DFT results

| formula | case | functional | remark | result |
|---|---|---|---|---|
| Ta$_{2}$I$_{10}$ as a crystalline solid | molecular crystal, space group P-1, 1 formula unit per primitive cell, hypothetical packing copied from the Nb analogue | r2SCAN-D4//rev-vdW-DF2 | the same calculation in rev-vdW-DF2 missed its lab check on differences between like compounds; melting and decomposition are ignored; the crystal's vibrations may need more k-points | log₁₀[p$_{vap}$(25 °C)/Pa] -1.2; log₁₀[p$_{vap}$(225 °C)/Pa] 5.4; log₁₀[p$_{vap}$(275 °C)/Pa] 6.3; log₁₀[p$_{vap}$(325 °C)/Pa] 7.0; sublimation point at 1 Torr 372 K |
| an α-In2Se3-type monolayer of Ga2Se3 | relaxed from a polar start, fourfold metal below and sixfold above | PBEsol | not checked against measurements | VBM relative to the vacuum level above -6.016 eV; conduction-band minimum (CBM) measured from the upper-surface vacuum level -5.005 eV |
| substitutional F on the O site in amorphous In-Ga-O (In:Ga = 1:5) | at an O site originally bonded to Ga at 1.87 Å, Ga at 1.91 Å, Ga at 1.92 Å | r²SCAN | a learned potential made the glass; not checked against measurements; one site in one model; includes a lasting rearrangement of the glass | incorporation energy of ½F$_{2}$ into the O vacancy (initial charge 0, final charge +1, Fermi energy at the CBM, negative if exothermic) -4.67 eV; incorporation energy of ½F$_{2}$ into the O vacancy (initial charge +2, final charge +1, Fermi energy at the CBM, negative if exothermic) -3.99 eV |
| baddeleyite (zirconium oxide) | silicon substitutional on zirconium, charge +1, spin 1/2, about C1 symmetry, nucleus: Zr with 7 O at 2.04 to 2.30 Å, 3.51 Å from the atom with the most spin | DD-PBE0 on HSE06 geometries | the isotropic part is numerically unsure by about 3 MHz; the isotropic part lacks core polarization | a$_{iso}$(⁹¹Zr) 2.97 MHz |